Calculated properties

Q: What does PBEsol give for monoclinic yttrium copper sulfide (Y2CuS) in P21/m?
A: The volume is 20.8 Å³/atom.

Q: What does DD-PBE0 give for a copper-on-aluminum substitution in beta-Al2O5Ti in Cmcm (1/12 substitution)?
A: The calculated gap between filled and empty levels is 3.188 eV.

Task: estimate the DD-PBE0 result for a neutral tin vacancy (3-fold site) in monoclinic F2OSn2 in C2/m (30 atoms per supercell).
Answer: calculated widest gap near the Fermi level 2.535 eV and calculated gap between filled and empty levels 2.535 eV

Q: What does vdW-DF2 give for tetragonal Ti-Ir-Pd compound Ti3Ir2Pd in P4/mmm?
A: The density of states within about 0.4 eV of the Fermi level is 1.136 states/eV per atom.

Q: What does HSE06 give for a (100)-oriented surface of tetragonal barium terbium niobium oxide (Ba2TbNbO6) in I4/m (5.9 Å thick film)?
A: The largest spin moment on one atom is 5.816 μB.

Task: estimate the DD-r2SCANH result for a neutral interstitial argon atom in monoclinic Ga2HgSe2Te2 in C2 (35 atoms per supercell).
Answer: calculated widest gap near the Fermi level 1.607 eV and calculated gap between filled and empty levels 1.607 eV

Q: What does optB88-vdW give for the (10-10) surface of NbNi2 in P63/mmc (12.3 Å film)?
A: The density of states within about 0.2 eV of the Fermi level is 1.332 states/eV per atom.

Q: What does PET-OMat-S (machine-learned potential) give for a neutral cerium vacancy in trigonal cerium aluminum germanide (CeAl2Ge2) in P-3m1 (30-atom supercell, elemental reference states)?
A: The formation energy is 2.54 eV.

Task: estimate the r²SCAN result for the monoclinic MgSSe3Zn3(010) surface in Cm (10.0 Å thick film).
Answer: electron affinity 3.39 eV

Q: What does rMS-RPBEl give for a neutral interstitial hydrogen atom in tetragonal yttrium tungsten oxide (YW4O12) in I4/mmm (34-atom supercell, elemental reference states) (remark: doubtful: it includes the strain energy of another functional's geometry)?
A: The formation energy is 3.62 eV.

Q: What does HSE06 give for rhombohedral Al5P2Sb3 in R3m?
A: The calculated widest gap near the Fermi level is 1.059 eV and the calculated gap between filled and empty levels is 1.059 eV.

Q: What does LAK give for monoclinic As3P3Sr2 in Cm?
A: The calculated band gap is 0.18 eV.

Task: estimate the r²SCAN result for an aluminum-on-germanium substitution in tetragonal GeS2 in I-42d (x_Al = 10%).
Answer: lattice constant a 5.603 Å, lattice constant c 9.160 Å, mean distance from the doped site to its 4 nearest neighbours 2.259 Å and change in volume per atom -1.080 %

Task: estimate the HSE06 result for the (111) surface of Cs2ZrCl6 in Fm-3m (12.0 Å film).
Answer: surface energy 0.05 J/m2

Task: estimate the PET-OMat-S+D3(BJ) (machine-learned potential) result for orthorhombic Cd3STe2 in Imm2.
Answer: formation energy -0.45 eV/atom

Q: What does HSE06 give for Mn4Fe3RuNi4Ga4 in P-43m?
A: The density of states within about 0.4 eV of the Fermi level is 0.319 states/eV per atom, the spin polarisation near the Fermi level is -33.09 % and the largest spin moment on one atom is 4.028 μB.

Q: What does PBEsol+DMFT give for a (100)-oriented surface of orthorhombic barium manganese nitride (BaMnN3) in Cmcm (4.2 Å thick film)?
A: The calculated band gap is 0.00 eV.

Q: What does AM05 give for a molybdenum-on-iron substitution in tetragonal Fe-Au-Zn compound FeAuZn in P4/nmm (1/8 substitution) (remark: doubtful)?
A: The density of states within about 0.4 eV of the Fermi level is 0.644 states/eV per atom, the spin polarisation near the Fermi level is -17.11 %, the net spin moment of the cell is 13.99 μB and the largest spin moment on one atom is 2.353 μB.

Q: What does PBEsol give for a hafnium-on-titanium substitution in monoclinic Ti-V compound TiV5 in C2/m (1/4 substitution)?
A: The density of states within about 0.4 eV of the Fermi level is 1.578 states/eV per atom.

Task: estimate the PET-OMAD-S (machine-learned potential) result for the foordite Nb2O6Sn(001) surface (8.3 Å thick film).
Answer: surface energy 0.73 J/m2

Q: What does HSE06 give for a neutral S-on-Ge antisite (site 3 of 5) in Ge8S3Te5 in Cm (32-atom cell)?
A: The calculated widest gap near the Fermi level is 0.323 eV and the calculated gap between filled and empty levels is 0.323 eV.

Task: estimate the PET-OMat-S (machine-learned potential) result for a (001)-oriented surface of monoclinic niobium cobalt silicide (Nb2CoSi2) in C2/m (15.9 Å thick film).
Answer: surface energy 2.20 J/m2

Q: What does HSE06 give for an indium-on-rhodium substitution in tetragonal FPRhSr in P4/nmm (1/8 substitution)?
A: The substitution energy is 2.63 eV.

Task: estimate the r2SCAN-L result for a (001)-oriented surface of orthorhombic scandium silver selenide (ScAgSe2) in P212121 (19.6 Å thick film).
Answer: ionization potential 5.82 eV

Q: What does r²SCAN give for the tetragonal Zr-Mo-Au compound Zr2MoAu(110) surface in P4/mmm (7.2 Å thick film)?
A: The surface energy is 1.87 J/m2.

Task: estimate the r²SCAN result for orthorhombic Pb4SeTe3 in Cmmm.
Answer: lattice constant a 9.119 Å, lattice constant b 12.89 Å and lattice constant c 4.560 Å

Task: estimate the PET-OMat-S (machine-learned potential) result for monoclinic Cu-Co-Pt-Ni compound Cu5Co2PtNi6 in Cm.
Answer: formation energy 0.05 eV/atom

Q: What does PBEsol give for orthorhombic indium gallium yttrium nitride (InGa2Y3N6) in Amm2?
A: The calculated band gap is 0.00 eV.

Q: What does r2SCAN+D3(BJ) give for Nb3Mo13 in Pm-3m?
A: The density of states within about 0.4 eV of the Fermi level is 0.468 states/eV per atom.

Task: estimate the PBEsol result for tetragonal barium titanium tin sulfide (Ba4TiSn3S12) in I4mm.
Answer: formation energy -1.20 eV/atom

Task: estimate the HSE06 result for the hexagonal Co6Ge4ScSi2(10-11) surface in P6/mmm (11.2 Å thick film).
Answer: work function 4.98 eV

Task: estimate the r2SCAN+SOC result for tetragonal Sr-Cu-In compound SrCuIn3 in I4mm (remark: doubtful: it includes the strain energy of another functional's geometry).
Answer: formation energy -0.39 eV/atom